When the (010) surface of SrWO4 (space group P2/c) (5.8 Å film) is calculated with HISS, the calculated band gap is 7.1 eV.

We ran GLLB-SC on Ga2MgS2Te2 (space group P1) and found that its calculated band gap is 3.1 eV.

We ran DFT (r2SCAN) on the (11-20) facet of Cd3STe2 (space group P3m1) (11.1 Å thick layer) and found that its surface energy is 0.2 J/m².

When neutral oxygen at an interstitial site (O(i)) in Rh6MnSc (space group Pmmm) (simulation box of 32 atoms) is calculated with DFT (r2SCAN), the density of states within about 0.4 eV of the Fermi level is 0.946 states/eV per atom, the net spin moment of the cell is 0.001 μB and the largest spin moment on one atom is 3.824 μB.

We ran HISS on a (100)-cut slab of PdMgSr (ca. 8 Å thick, outermost palladium exchanged for nickel) and found that its density of states within about 0.2 eV of the Fermi level is 0.361 states/eV per atom.

We ran OFR2 on a (10-11)-cut slab of Rh2Cr2C (≈9-Å-thick layer, indices in the ordered crystal's lattice basis) (remark: doubtful) and found that its work function is 4.6 eV.

When the (110) facet of Ti2Zr3Mg (space group P4/mmm) (4.3 Å thick layer) is calculated with r2SCAN+SOC (remark: doubtful: it includes the strain energy of another functional's geometry), the surface energy is 1.4 J/m².

When substitutional germanium on the phosphorus site (Ge(P)) in ordered Ga0.5Al0.5P0.5As0.5 (space group P3m1) (site fraction 1/9) is calculated with sX-LDA (remark: doubtful), the net spin moment of the cell is 1 μB.